We ran r²SCAN on the (001) surface of GeSCl2 in Pnna and found that its ionisation energy is 7.5 eV.